First-principles data

| Compound | Case | Method | Remark | Result |
|---|---|---|---|---|
| (OH + H)/Si(100)-(2×1) (one pair per dimer, all OH on one side of the row) | O atom (in C4H12O4Ti; bonded to C and Ti, and to Si of the surface) of reacted Ti(OMe)4 (turned into C4H13O5Ti (with OH from the slab, on Si)), 0.85 nm⁻² coverage | r²SCAN on r²SCAN+rVV10 geometries | the surface is metastable, as it has a lower form; other products may be lower | Q<sub>Bader</sub> of O (ground state) -1.38 e; O Bader charge (core-hole state, incl. hole charge) -0.82 e; screening electrons gained by the adsorbate with the core hole (Bader count, which overstates charge transfer) 0.18 |
| amorphous mixed oxide of indium, gallium and zinc in the atomic proportions 2:3:1 | Ga atom (bonded to 4 O at 1.83 to 1.91 Å), non-defective cell, melt-quench realization 8 | LAK on r²SCAN geometries | such values missed their lab check; a learned potential made the glass; the sign means little, as η is near 1 | gallium-71 quadrupolar coupling C_Q 16.2 MHz |
| wurtzite AlN with Zn on 16.7% of the cation sites and Zr on 16.7% of the cation sites | (0001) film at +1% biaxial strain, one quasi-random Al32Zn8Zr8N48 cell, uniform polarization reversal through the layered hexagonal structure | DFT-PBEsol | not checked against measurements | polarization reversal barrier 220.1 meV per formula unit; ΔE(reversed − initial), same dopant site occupancy -7.6 meV per formula unit; spontaneous polarisation along c, taken as half the switched charge 111.8 μC/cm2 |
| β-ZrF<sub>4</sub> (100) facet | reaction Zr(tfac)* + F* + Htfac(g) → Zr(tfac)2* + HF(g) (tfac = trifluoroacetylacetonate) at a top Zr atom (originally bonded to 6 F), in-plane supercell area: 1.54 nm2 | ωB97M-V//r²SCAN+rVV10 | not checked against measurements; a state may be metastable; crowded by its periodic images | reaction energy of the ligand's uptake -0.25 eV |